Within DFT (r2SCAN), an O atom (bonded to 2 In, 1 Ga and 1 Zn; 3.28 Å from the defect) at an O vacancy holding one H (charge -1; as H on metal; the missing O was bonded to 3 In and 1 Ga; nearest metals Ga at 2.0 Å, In at 2.2 Å, In at 2.3 Å, In at 2.7 Å and In at 3.0 Å) in reduced-density amorphous InGaZnO4 (ρ = 5.53 g cm⁻³) (remark: such values missed their lab check; a learned potential made the glass; metals trap two of the electrons, and in HSE06 such forms are almost never as stable as charge +1) is found to have a quadrupole coupling C_Q of ¹⁷O of 3.09 MHz and a field-gradient asymmetry η of 0.55.